With AM05, we obtain for the (110) surface of ScNiAl4 (space group P21/m) (7.6 Å film) a density of states within about 0.2 eV of the Fermi energy of 0.573 states/eV per atom.

Calculations on the neutral point defect V_F (3-fold site) in alpha-PbCl2-type manganese(II) fluoride (supercell of 24 atoms) with r2SCAN+rVV10 (remark: not the ground state) yield a calculated max. energy gap near EF of 1.419 eV and a calculated energy separation between the highest filled and lowest empty states of 0.303 eV. Experimentally, undoped MnF2 (phase not stated) has a band gap of 9.9 eV (polymorph uncertain).

With PBEsol, we obtain for the (100) surface of CaNi2In2 (space group I4/mmm) (4.3 Å film) a work function Φ of 3.56 eV.

With r2SCAN, we obtain for Cd6Sn2S4TeSe3 (space group Fmm2) a density of states within about 0.4 eV of the Fermi energy of 0.115 states/eV per atom and a ΔH_mix relative to Cd₃SnS₂Se₂ (Pmm2) and Cd₃SnS₂Te₂ (Pmm2) of 3.342 meV/atom.

Calculations on a film with its surfaces parallel to the (010) planes of InRuZr (t_film ≈ 12 Å, surface ∥ parent {001}_tet, Cd replacing the outermost In) with PBEsol yield an average nearest-neighbor distance ⟨dNN⟩ of 2.707 Å, a vertical distance between the top and bottom atoms of 9.447 Å and a distance from a substituted site to the nearest host atom in the film of 2.802 Å.

Calculations on a film with its surfaces parallel to the (001) planes of AgPt₅Mg₆ (t_film ≈ 14 Å, surface ∥ parent {101}_tet, Cd replacing the outermost Mg) with r2SCAN yield a density of states within about 0.2 eV of the Fermi energy of 0.281 states/eV per atom.

Calculations on AuCu6In2 (space group C2/m) with PET-OMat-S (machine-learned potential) yield a volume per atom of 14.7 Å³/atom.

With PBEsol, we obtain for a neutral S vacancy in CaSO4 (space group I41/a) (24-atom cell, from the pure elements) a formation energy E_f of 9.37 eV.

With HSE06, we obtain for Li₂CsSb (space group Pmmn) a cell length a of 4.799 Å, a cell parameter along the b axis of 7.537 Å and a c of 7.033 Å.

With PBEsol, we obtain for the point defect Cu_Mn in MnMoV₂ (space group P4/mmm) (1 of 8 replaced) a density of states within about 0.4 eV of the Fermi energy of 0.705 states/eV per atom.

With r2SCAN, we obtain for the neutral point defect Hᵢ in SnLiRbF₆ (space group P312) (relative to the pure elements, supercell of 27 atoms) a formation energy E_f of 1.70 eV.

With r2SCAN, we obtain for the neutral point defect V_Ag in AgLuCs₂Cl₆ (space group Fm3̄m) (relative to the pure elements, supercell of 40 atoms) (remark: doubtful) a formation energy E_f of 1.59 eV.

Calculations on a (112̄0) slab of BeSrAsH (space group P3m1) (film thickness 9.9 Å) with LDA yield an ionisation energy of 4.28 eV.

With PBEsol, we obtain for BaSrMgIn (space group F-43m) a stiffness matrix element C44 of 24.48 GPa, an isotropic Poisson ratio (VRH) of 0.246, a longitudinal sound speed in the polycrystalline material of 3.197 km/s, a transverse acoustic velocity vT in polycrystalline form of 1.855 km/s and an elastic-constant Debye temperature TD of 187.1 K.

With r2SCAN, we obtain for Rh2CuNiAl2 (space group Fmm2) a calculated density of 6.907 g/cm3, an average nearest-neighbor distance ⟨dNN⟩ of 2.454 Å, a mean separation ⟨d⟩ between copper and its 10 closest neighbors of 2.750 Å and a mean separation ⟨d⟩ between nickel and its 10 closest neighbors of 2.740 Å.

Calculations on a neutral Mn-on-Au antisite (site 3 of 4) in MnAu9Ag2 (space group P4/mmm) (24-atom cell) with PBEsol (remark: not the ground state) yield a density of states within about 0.4 eV of the Fermi energy of 0.347 states/eV per atom, a DOS spin polarization near EF of -16.33 %, a total spin moment per cell of 12.86 Bohr magnetons and a largest atomic spin magnetic moment of 4.142 Bohr magnetons.

With HSE06, we obtain for a (100) slab of NiScC₂ (space group P4/nmm) (film thickness 10.0 Å) (remark: doubtful: it includes the strain energy of another functional's geometry) a γ_surf of 2.12 J/m².

With r2SCAN, we obtain for the neutral point defect V_In in InTi₂N (space group R3m) (supercell of 28 atoms) a density of states within about 0.4 eV of the Fermi energy of 0.600 states/eV per atom.

With HSE06, we obtain for a (110) slab of W₃VTa₂ (space group P4/mmm) (film thickness 4.5 Å) a density of states within about 0.2 eV of the Fermi energy of 0.963 states/eV per atom.

Calculations on a (100) slab of ZnPd₆Si (space group I4/mmm) (film thickness 6.1 Å) with PBEsol (remark: doubtful) yield a density of states within about 0.2 eV of the Fermi energy of 0.791 states/eV per atom.

With r2SCAN, we obtain for ZrLaTe₃ (space group C2/m) a density of states within about 0.2 eV of the Fermi energy of 0.632 states/eV per atom.

Calculations on the point defect Sn_As in Pt₅ZrAs (space group P4/mmm) (1 of 4 replaced) with HSE06 yield a density of states within about 0.4 eV of the Fermi energy of 0.294 states/eV per atom.

With OFR2, we obtain for Al₃NiPt₂TiHf₂ (space group Amm2) an enthalpy of formation of -0.89 eV/atom.

Calculations on the point defect Pb_In in InPdCa₂ (space group P4/mmm) (1 of 8 replaced) with HSEsol yield a density of states within about 0.4 eV of the Fermi energy of 0.400 states/eV per atom.